First-principles data

With LDA, we obtain for polar orthorhombic (Pca21) Hf$_{0.5}$Zr$_{0.5}$O$_{2}$ with Sn on 6.25% of the cation sites (Hf$_{15}$Zr$_{15}$Sn$_{2}$O$_{64}$ SQS (one configuration), (111) film, in-plane strain 0% biaxial, single domain, long axis labelled 1, polarization axis labelled 3 with its sense taken from the fluorite parent) (remark: not checked against measurements) a piezoelectric constant e33 of -1.79 C/m², a piezoelectric constant e31 of -1.57 C/m², a piezoelectric constant e32 of -1.61 C/m², a piezoelectric constant e15 of -0.23 C/m² and a piezoelectric constant e24 of 0.66 C/m².
With LDA, we obtain for polar orthorhombic (Pca21) ZrO2 with Gd on 6.25% of the cation sites and Ta on 6.25% of the cation sites (stress-free, one quasi-random Zr28Gd2Ta2O64 cell, single domain, axis 1 the long one and 3 along the polarization as counted from fluorite) (remark: not checked against measurements) a piezoelectric constant e33 of -1.84 C/m², a piezoelectric constant e31 of -1.27 C/m², a piezoelectric constant e32 of -1.69 C/m², a piezoelectric constant e15 of -0.17 C/m² and a piezoelectric constant e24 of 0.82 C/m².
Calculations on wurtzite-type ZnO with sodium substituted on 4.17% and aluminum on 4.17% of the cation sites (single-domain, fully relaxed Zn$_{44}$Na$_{2}$Al$_{2}$O$_{48}$ supercell, one special quasi-random structure) with PBEsol (remark: not checked against measurements) yield a piezoelectric constant e33 of 1.21 C/m², a piezoelectric constant e31 of -0.61 C/m², a piezoelectric constant e15 of -0.48 C/m² and a piezoelectric constant e31,f of a clamped film of -1.23 C/m².
With r2SCAN, we obtain for polar orthorhombic (Pca21) HfO2 with Sn on 6.25% of the cation sites and uncompensated vacancies on 1.56% of the O sites (stress-free, one quasi-random Hf30Sn2O63 cell, single domain, axis 1 the long one and 3 along the polarization as counted from fluorite) (remark: not checked against measurements) a piezoelectric constant e33 of -1.30 C/m², a piezoelectric constant e31 of -2.23 C/m², a piezoelectric constant e32 of -1.63 C/m², a piezoelectric constant e15 of -0.37 C/m² and a piezoelectric constant e24 of 0.57 C/m².
Calculations on wurtzite GaN alloyed with Y at 4.17% of the cation sites (single-domain, fully relaxed Ga$_{46}$Y$_{2}$N$_{48}$ supercell, one special quasi-random structure) with PBEsol (remark: not checked against measurements) yield a piezoelectric constant e33 of 0.88 C/m², a piezoelectric constant e31 of -0.46 C/m², a piezoelectric constant e15 of -0.31 C/m² and a piezoelectric constant e31,f of a clamped film of -0.71 C/m².
With r2SCAN+rVV10, we obtain for polar orthorhombic (Pca21) HfO2 with In on 6.25% of the cation sites and compensating vacancies on 1.56% of the O sites ((111) film at 0% biaxial strain, one quasi-random Hf30In2O63 cell, single domain, axis 1 the long one and 3 along the polarization as counted from fluorite) (remark: not checked against measurements) a piezoelectric constant e33 of -1.22 C/m², a piezoelectric constant e31 of -1.42 C/m², a piezoelectric constant e32 of -1.25 C/m², a piezoelectric constant e15 of -0.15 C/m² and a piezoelectric constant e24 of 0.59 C/m².
With HSE06, we obtain for wurtzite-type GaN with magnesium substituted on 16.7% and silicon on 16.7% of the cation sites (single-domain, fully relaxed Ga$_{32}$Mg$_{8}$Si$_{8}$N$_{48}$ supercell, one special quasi-random structure) (remark: not checked against measurements) a piezoelectric constant e33 of 0.88 C/m², a piezoelectric constant e31 of -0.43 C/m², a piezoelectric constant e15 of -0.29 C/m² and a piezoelectric constant e31,f of a clamped film of -0.67 C/m².
With r2SCAN, we obtain for Be-doped polar orthorhombic ZrO$_{2}$ (Pca2₁) with Be on 3.12% of cation sites and charge-compensating vacancies on 1.56% of O sites (Zr$_{31}$BeO$_{63}$ SQS (one configuration), (001) film, in-plane strain 0% biaxial, single domain, long axis labelled 1, polarization axis labelled 3 with its sense taken from the fluorite parent) (remark: not checked against measurements) a piezoelectric constant e33 of -2.23 C/m², a piezoelectric constant e31 of -1.72 C/m², a piezoelectric constant e32 of -2.33 C/m², a piezoelectric constant e15 of 0.10 C/m² and a piezoelectric constant e24 of 0.77 C/m².